We ran r²SCAN+rVV10 on Hg$_3$As$_2$Se$_6$ in I-43m and found that its volume per atom is 30.0 Å3/atom.
We ran r²SCAN+rVV10 on Mg$_2$PbAs$_2$ (magnesium lead arsenide) in P-3m1 and found that its K$_0$ is 57 GPa.
We ran r²SCAN+D4 on W$_2$Si$_3$As$_3$S$_4$ in P-6 and found that its formation energy from the elements is -0.50 eV atom⁻¹.
When 2H-MoSe2 in P63/mmc is calculated with r²SCAN+rVV10, the mass density is 6.72 g/cc, the formation energy ΔE$_{cp}$ relative to the most competing phases is 6 meV atom⁻¹ and the cohesive energy is 4.55 eV atom⁻¹. When it is measured, the density is 6.9 g/cm³ (hexagonal, 298 K) and the cohesive energy is 4.55 eV per atom (heats of formation).
We ran r²SCAN on KSrI$_3$ (potassium strontium iodide) in R3c and found that its K$_0$ is 15 GPa.
When TiTa$_4$Al$_3$ intermetallic in I4/mcm is calculated with a learned potential, quasi-harmonic to first order, on a structure that the potential relaxed and DFT didn't, the MLIP-predicted c-axis CTE at 300 K is 9.6 ppm/K.
We ran HSE06 with spin-orbit coupling on HgAlSbTe in Pmn2$_1$ and found that its uniaxial spin fraction at the CB edge (HSE06) is 100 %, its HSE06 spin splitting at the conduction band minimum is 0.000 meV, its HSE06 band-gap energy (SOC included) is 0.92 eV, its proportion of spin along one axis at the top of the valence band (HSE06 functional) is 100 %, its valence-band-edge spin splitting calculated with HSE06 is 6 meV and its HSE06 k-linear spin-splitting coefficient at the VBM is 0.57 eV Å.
We ran r²SCAN on BaPbHf2Ge3O12 in P212121 (temperature: 300) and found that its 4ph scattering rate Γ$_{4ph}$ normalised by the total rate for heat-carrying modes at 300 K (BTE with r2SCAN force constants) is 19.4 % and its cutoff MFP giving half of the total lattice thermal conductivity at 300 K by the BTE with the r2SCAN meta-GGA is 10.6 nm.